Calculated properties

## ZrSi2-type hafnium disilicide, dilute In dopant
r2SCAN meta-GGA results
heat of solution of In: 0.74 eV
heat of solution of In at saturation: 0.74 eV
change of volume by one atom of In: 8.2 Å³

## monoclinic Nb6C5 (space group C2/m), dilute In solute
r2SCAN meta-GGA results
heat of solution of In: 3.16 eV
heat of solution of In at saturation: 3.16 eV
change of volume by one atom of In: 3.9 Å³

## Co₆Ge₂Si (space group Amm2, #38), dilute In dopant
r2SCAN meta-GGA results
heat of solution of In: 1.09 eV
heat of solution of In at saturation: 1.09 eV
change of volume by one atom of In: 7.9 Å³

## FeGe₅Mn₂ (space group P-4n2, #118), dilute In dopant
r2SCAN meta-GGA results
heat of solution of In: 0.27 eV
heat of solution of In at saturation: 0.27 eV
change of volume by one atom of In: 10.2 Å³

## C₄Nb₃Ta (space group Cmmm, #65), dilute In dopant
r2SCAN meta-GGA results
heat of solution of In: 3.58 eV
heat of solution of In at saturation: 3.58 eV
change of volume by one atom of In: 4.1 Å³

## GeTi (space group Pnma, #62), dilute In dopant
r2SCAN meta-GGA results
heat of solution of In: 1.41 eV
heat of solution of In at saturation: 1.41 eV
change of volume by one atom of In: 8.6 Å³